We ran GFN1-xTB (tight binding) on NbPtS2Se2 (space group Pm) (at 1 GPa) (remark: doubtful: it relaxed to a cell whose proportions differ from the given one's by over 8%) and found that its volume is 16.7 Å³/atom.